Calculated properties

Mo(110) with adsorbed CH3CH2CH by rev-vdW-DF2 → smallest bond length between C of the adsorbate and Mo of the surface 2.18 Å, smallest bond length between H of the adsorbate and Mo of the surface 1.99 Å, longest carbon-hydrogen bond length in the adsorbate 1.16 Å, longest carbon-carbon bond length in the adsorbate 1.53 Å